DFT results

formula  symmetry  method  average distance d_avg from Mo to the 10 nearest atoms [Å]
orthorhombic Ti2MoWSi8  No. 21  PBE  2.671